Computed values

| crystal | system | theory | remark | result |
|---|---|---|---|---|
| interstitial hydrogen near the interface of amorphous SiO$_{2}$ on ($\bar{2}$01) β-Ga$_{2}$O$_{3}$ | 0.1 Å into the β-Ga2O3 from interface 2, bonded to 1 O at charge +1, bonded to 1 Ga at charge -1 | TASK | one site in one model; its depth differs with its charge; the same calculation in HSE06 missed its lab check | (+1/-1) trap energy level above the β-Ga$_{2}$O$_{3}$ valence band (E$_{T}$ − E$_{V}$) 3.33 eV |
| O vacancy with 2 N in place of 2 O beside it near the interface of amorphous Al2O3 on β-Ga2O3(-201) | 1.1 Å from interface 1 on the β-Ga$_{2}$O$_{3}$ side | hybrid DFT (HSE06) | one site in one model; this method missed its lab check | (0/-2) trap energy level above the β-Ga$_{2}$O$_{3}$ valence band (E$_{T}$ − E$_{V}$) 3.25 eV |